DFT results

BiSb3P4S4 (space group P1) / r2SCAN+D3(BJ) / average nearest-neighbor distance around Bi (CN = 2) 2.642 Å
CsLiMgS2 (space group C2/m) / HSE06 / formation energy per atom -1.49 eV/atom
RbK2P (space group Fm-3m) / MACE-MPA-0+D3(BJ) (machine-learned potential) / lowest zone-center optical phonon frequency (negative if imaginary) 86.83 cm⁻¹
rock-salt CsF (space group Fm-3m), +1.5% biaxial strain in the (001) plane / PET-MAD-S 1.6 (machine-learned potential) / strain energy 2.025 meV per atom / average in-plane stress (tensile positive) 0.754 GPa